| compound | symmetry | method | room-temperature resistivity [μΩ-cm] |
|---|---|---|---|
| NiPdTe | Pnma | r2SCAN | 27.9 |
| Hf3NbC2N2 | R-3m, rhombohedral | r2SCAN | 22.6 |
| Li6In3Sn | P2_1/m, monoclinic | r2SCAN | 33.5 |
| Zr3TlO | Cmcm, orthorhombic | PBEsol | 55.6 |